First-principles data

bare α-Al2O3(0001), Al atom (bonded to O and 2 C, and to 3 O of the surface) of intact adsorbed AlMe2(OiPr), coverage 0.73 per nm² by r2SCAN ΔSCF on r2SCAN+rVV10 geometries (remark: not checked against measurements; at best metastable, as a reacted form is lower) => Al 2p3/2 core-level shift relative to Al bonded to O and 2 C in gas-phase AlMe2(OiPr) 0.49 eV, initial-state part of the Al 2p3/2 shift (relative to Al bonded to O and 2 C in gaseous AlMe2(OiPr)) 1.76 eV, final-state (screening) part of the Al 2p3/2 shift (relative to Al bonded to O and 2 C in gaseous AlMe2(OiPr)) -1.27 eV